DFT results

Crystal & Space group & System & Theory & Remark & Isotropic ³⁵Cl hyperfine coupling a [MHz] & Axial ³⁵Cl hyperfine coupling b (A∥ = a + 2b) [MHz] \\
\hline
beta-Ga2O3 & C2/m & Cl on O's site next to Zn on Ga's site, charge +1, spin 1/2, on the Ga site with 4 O at a mean 1.84 Å and the O site with 3 Ga at a mean 1.91 Å, about C1 symmetry, nucleus: Cl with 1 Zn at 2.31 Å and 2 Ga at 2.35 to 2.37 Å, part of the defect, 3.18 Å from the atom with the most spin & r²SCAN on HSE06 geometries & the isotropic part lacks core polarization; in a test radical the isotropic part was over 25% off the all-electron value & -0.43 & 1.06 \\